Calculated properties

At the LAK on r²SCAN geometries level, an O atom (bonded to 3 Ga; 2.52 Å from the defect) at an O vacancy (charge 0; the missing O was bonded to 1 Ga and 2 Zn; nearest metals Ga at 1.5 Å, Zn at 1.5 Å, Zn at 2.2 Å, Ga at 3.2 Å and Ga at 3.6 Å) in am-InGaZnO4 (remark: such values missed their lab check; a learned potential made the glass) shows a quadrupole coupling C_Q of ¹⁷O of 3.64 MHz.